## TiWP2 (P63/mmc, #194)
DFT (r2SCAN) results
bulk modulus: 190 GPa

## BeF2 (C2/c, #15)
DFT (r2SCAN) results
bulk modulus: 19 GPa
lab value: BeF2 (amorphous): bulk modulus 19 GPa (adiabatic)

## Tl2Zr(BO3)2 (R-3m)
r2SCAN+rVV10 results
bulk modulus: 68 GPa

## KYO2 (R-3m, #166)
r2SCAN+rVV10 results
bulk modulus: 92 GPa

## Ti3TaNb4 (Im-3m)
DFT (PBE) results
bulk modulus: 148 GPa

## CeNiBN (P4/nmm, #129)
DFT (r2SCAN) results
bulk modulus: 165 GPa

## BaYAgTe3 (Cmcm)
r2SCAN+rVV10 results
bulk modulus: 41 GPa

## Ni2ZnB (Cmcm)
DFT (r2SCAN) results
bulk modulus: 187 GPa

## pyrochlore Tm2Mn2O7
r2SCAN+U results
bulk modulus: 217 GPa

## Eu2CuAlSn2 (P3m1, #156)
r2SCAN+rVV10 results
bulk modulus: 49 GPa

## NaLuTe2 (R-3m, #166)
DFT (PBE) results
bulk modulus: 30 GPa

## PbBeO2 (Pca21, #29)
r2SCAN+rVV10 results
bulk modulus: 49 GPa